Calculated properties

F6Mg2Sn (space group #162) by DFT (r2SCAN) -> volume 13.5 Å³ per atom
Mg9Sr3Zn2 (space group #71) by DFT (r2SCAN) -> Sr-4d N(EF) per eV per Sr atom 1.05, Zn-3d N(EF) per eV per Zn atom 0.004
Ca2ZnIn3 (space group Pmm2) by DFT (r2SCAN) -> elastic tensor component C44 38.9 GPa, elastic tensor component C55 29.3 GPa, elastic tensor component C66 30.7 GPa
Li4MnCr3O8 (space group C2/m) by r2SCAN+U -> nearest-neighbour bond length d(Mn–O) 1.95 Å, nearest-neighbour bond length d(Cr–O) 1.99 Å, nearest-neighbour bond length d(Li–O) 2.04 Å
BaH6Li2Sr (space group #225) by DFT (r2SCAN) -> nearest-neighbour bond length d(Li–H) 1.95 Å, nearest-neighbour bond length d(Ba–H) 2.76 Å, nearest-neighbour bond length d(Sr–H) 2.76 Å
AsBSe4 (space group #82) by r2SCAN+rVV10 -> hull distance 69 meV/atom, cohesive energy per atom 3.43 eV per atom, D_calc 4.67 g cm⁻³
IrLa2O6Zn (space group #148) by DFT (r2SCAN) -> magnetization M 0.10 Bohr magnetons per atom
Ba2BiGe3Pt4 (space group #115) by DFT (r2SCAN) -> volume 22.2 Å³ per atom
CuMoO4 (space group P2/c) by r2SCAN+U -> avg. Bader charge (Cu) 1.35 e, avg. Bader charge (Mo) 2.89 e, avg. Bader charge (O) -1.06 e
NNiO5P (space group #31) by r2SCAN+U+rVV10 -> avg. Bader charge (Ni) 1.40 e, avg. Bader charge (P) 3.86 e, avg. Bader charge (N) 0.81 e, avg. Bader charge (O) -1.22 e
Ga3GeIr4La2 (space group #115) by DFT (r2SCAN) -> interband ε2 at 0.5 eV 37, interband ε2 at 0.75 eV 36, interband ε2 at 1 eV 32, interband ε2 at 1.25 eV 28, interband ε2 at 1.5 eV 28, interband ε2 at 2 eV 20
BaCuPaS4 (space group P21/m) by DFT (r2SCAN) -> CBM effective mass 15.00 m₀
AgGe2In3La3 (space group #189) by DFT (r2SCAN) -> electric field gradient Vzz at La 4.79 ×10²¹ V/m², ηQ(La) 0.27, magnitude of e²qQ/h at the La site 23.9 MHz, max. NQR freq. (La) 5.08 MHz, electric field gradient Vzz at Ag -3.55 ×10²¹ V/m², ηQ(Ag) 0.00
BiLi3Se6Y2 (space group #12) by DFT (r2SCAN) -> energy separation ΔE to the next valence band 0.04 eV
C11H14Cl2O (space group #4) by r2SCAN+rVV10 -> G-modulus 3.9 GPa, Young's modulus (Y) 10.6 GPa, Poisson's ratio σ 0.34, D_calc 1.46 g cm⁻³, inverse volume compressibility 11.0 GPa, universal elastic anisotropy index 3.8
B6Nb2Ti2V (space group #65) by DFT (r2SCAN) -> DOS at EF 0.21 per eV per atom
Co2Fe3 (space group #166) by DFT (r2SCAN) -> electric field gradient Vzz at Co 0.90 ×10²¹ V/m², ηQ(Co) 0.00, magnitude of e²qQ/h at the Co site 9.17 MHz, max. NQR freq. (Co) 1.96 MHz
CaK2Nb2O7 (space group #139) by DFT (r2SCAN) -> nearest-neighbour bond length d(Nb–O) 1.85 Å, nearest-neighbour bond length d(Ca–O) 2.71 Å, nearest-neighbour bond length d(K–O) 2.74 Å
Ti6Co2Rh (space group Immm) by DFT (r2SCAN) -> avg. Bader charge (Ti) 1.03 e, avg. Bader charge (Co) -1.81 e, avg. Bader charge (Rh) -2.54 e
B2O16PdS4 (space group #2) by DFT (r2SCAN) -> r²SCAN energy gap without spin-orbit interaction 1.81 eV
Al2CNb3 (space group #213) by DFT (r2SCAN) (remark: metallic, and in good metals electrons carry most of the heat) -> bulk/shear modulus ratio 1.61, longitudinal acoustic velocity 7.54 km s⁻¹, shear sound velocity 4.39 km s⁻¹, average elastic wave velocity vm 4.87 km s⁻¹, Debye temperature θD 589 K, κ_min 1.5 W/(m·K)
Br8Ca3Tl2 (space group #12) by r2SCAN+rVV10 -> nearest-neighbour bond length d(Ca–Br) 2.85 Å, nearest-neighbour bond length d(Tl–Br) 3.23 Å
AlCo2Sc8 (space group #12) by DFT (r2SCAN) -> avg. Bader charge (Sc) 1.13 e, avg. Bader charge (Co) -3.20 e, avg. Bader charge (Al) -2.61 e
NiPd2Zn5 (space group #139) by DFT (r2SCAN) -> avg. Bader charge (Ni) -0.28 e, avg. Bader charge (Pd) -0.52 e, avg. Bader charge (Zn) 0.27 e
Ga2TaZr (space group #62) by DFT (r2SCAN) -> DOS at EF 0.41 per eV per atom
CoGe2Sc3 (space group #62) by DFT (r2SCAN) -> Sc-3d N(EF) per eV per Sc atom 0.49, Co-3d N(EF) per eV per Co atom 0.54, Ge-4s N(EF) per eV per Ge atom 0.006, Ge-4p N(EF) per eV per Ge atom 0.17
Sc2SeSi (space group #63) by DFT (r2SCAN) -> interband ε2 at 0.5 eV 32, interband ε2 at 0.75 eV 22, interband ε2 at 1 eV 16, interband ε2 at 1.25 eV 13, interband ε2 at 1.5 eV 12, interband ε2 at 2 eV 12
Ba4Cu3Ga (space group #25) by DFT (r2SCAN) -> barium 5p occupation number per atom 6.0, barium 5p band centre (filled states only, Fermi level at zero) -14.27 eV, copper 3d occupation number per atom 9.8, copper 3d band centre (filled states only, Fermi level at zero) -2.81 eV, gallium 4s occupation number per atom 1.6, gallium 4s band centre (filled states only, Fermi level at zero) -5.77 eV
Sr5Al2F16 (space group Ccce) by DFT (r2SCAN) -> avg. Bader charge (Sr) 1.74 e, avg. Bader charge (Al) 2.64 e, avg. Bader charge (F) -0.87 e
Fe2RhTi (space group #216) by DFT (r2SCAN) -> first-neighbor distance r(Fe–Fe) 2.58 Å, nearest-neighbour bond length d(Ti–Fe) 2.58 Å, nearest-neighbour bond length d(Ti–Rh) 2.58 Å
PbSnI4 (space group C2/m) by r2SCAN shifted to the HSE06 gap + SOC -> n(589 nm) for E ⊥ bc 2.87, real part of the refractive index for E ∥ b at 589 nm 3.10, refractive index nc at 589 nm 3.14
CLa2Sb2Sc2 (space group #139) by DFT (r2SCAN) -> reflectance at a wavelength of 450 nm 38 %, reflectance at a wavelength of 550 nm 35 %, reflectance at a wavelength of 633 nm 32 %, reflectance at a wavelength of 650 nm 32 %